Simulation summary

Formula & Theory & Remark & Result \\
\hline
single C adatom on unpassivated W-terminated WC(0001) & r²SCAN+rVV10 & - & shortest adatom–W bond length at the saddle point of the hop with the lowest activation energy 1.93 Å; height h at the TS of the most favorable hop, above the top atom of the clean surface 1.18 Å; Bader partial charge at the lowest-barrier hop's transition state -1.32 e; size of the adatom's Hirshfeld spin moment at the activated state of the easiest hop 0.00 μB \\
individual Os atom on the (100) surface of W & r²SCAN+rVV10 & the slab's magnetism may be an artefact & shortest adatom–W bond length at the saddle point of the hop with the lowest activation energy 2.36 Å; height h at the TS of the most favorable hop, above the top atom of the clean surface 1.90 Å; Bader partial charge at the lowest-barrier hop's transition state -0.73 e; size of the adatom's Hirshfeld spin moment at the activated state of the easiest hop 0.79 μB \\
individual germanium atom on otherwise adsorbate-free W₂N(001) with a tetragonal β-Mo₂N-type lattice & rev-vdW-DF2 & the surface is metastable, as it has a lower form & shortest distance to an W atom at the most stable adsorption site 2.64 Å; vertical distance above the outermost atom of the clean surface, at the minimum-energy site 1.39 Å; Bader charge at the most stable site -0.35 e; Hirshfeld spin moment (absolute value) of the adsorbed atom at its global-minimum adsorption site 0.00 μB \\